Calculated properties

According to HSE, an N vacancy near the interface of SiO2 on the polar faces of GaN (GaN side of interface 1, the Ga-face (0001) of GaN facing SiO2, 1.3 Å in, 4 Ga neighbours) (remark: one site in one model; a metastable level; the defect moves or rebonds away from this site; includes a wider rearrangement of the stack; not converged with the cell's size; this method missed its lab check; includes rebonding) has a vertical charge transition level above the GaN VBM (charge +2 → +1) of 3.38 eV, an ionic relaxation energy in charge state +1 after a vertical transition from charge state +2 of 1.84 eV and an offset ΔQ of the potential energy minima in the configuration coordinate diagram, +2/+1 of 16.5 amu^½ Å.
At the HSE level, an N vacancy near the interface of Al0.25Ga0.75N strained in-plane to the GaN(0001) lattice (d = 6.2 Å from interface 2 into GaN, (000-1) N-face of GaN abutting Al0.25Ga0.75N, NN: 4 Ga) (remark: one site in one model; a metastable level; this method missed its lab check) shows a vertical charge transition level above the GaN VBM (charge +2 → +1) of 1.35 eV, an ionic relaxation energy in charge state +1 after a vertical transition from charge state +2 of 0.94 eV, a vertical charge transition level above the GaN VBM (charge +1 → +2) of -0.37 eV, an ionic relaxation energy in charge state +2 after a vertical transition from charge state +1 of 0.78 eV and an offset ΔQ of the potential energy minima in the configuration coordinate diagram, +2/+1 of 3.7 amu^½ Å.
According to HSE, an N vacancy near the interface of Si3N4 on the polar faces of GaN (6.0 Å into the GaN from interface 2, the N face, (000-1), of GaN against Si3N4, at a site bonded to 4 Ga) (remark: one site in one model; this method missed its lab check) has a vertical charge transition level above the GaN VBM (charge 0 → -1) of 3.90 eV, an ionic relaxation energy in charge state -1 after a vertical transition from charge state 0 of 0.71 eV, a vertical charge transition level above the GaN VBM (charge -1 → 0) of 2.41 eV, an ionic relaxation energy in charge state 0 after a vertical transition from charge state -1 of 0.78 eV and an offset ΔQ of the potential energy minima in the configuration coordinate diagram, 0/-1 of 3.1 amu^½ Å.
According to HSE, a Ga vacancy near the interface of Al2O3 on GaN(0001) (d = 3.4 Å from interface 1 into GaN, (0001) Ga-face of GaN abutting Al2O3, NN: 4 N) (remark: one site in one model; a metastable level; the defect moves or rebonds away from this site; includes a wider rearrangement of the stack; not converged with the cell's size; this method missed its lab check) has a vertical charge transition level above the GaN VBM (charge +1 → +2) of 2.05 eV, an ionic relaxation energy in charge state +2 after a vertical transition from charge state +1 of 0.99 eV and an offset ΔQ of the potential energy minima in the configuration coordinate diagram, +2/+1 of 1.8 amu^½ Å.